DFT results

orthorhombic Ti₂PtAu (space group Cmmm, orthorhombic) by MACE-MPA-0 (machine-learned potential) → bulk elastic modulus 168 GPa
rhombohedral NbV₂C₂ (space group R3̄m, rhombohedral) by DFT (PBEsol) → bulk elastic modulus 247 GPa
monoclinic CsSnF₂Br (space group Cm, monoclinic) by DFT (PBEsol) → bulk elastic modulus 10 GPa
tetragonal TiIrAgAl₆ (space group P4mm, tetragonal) by DFT (PBEsol) → bulk elastic modulus 103 GPa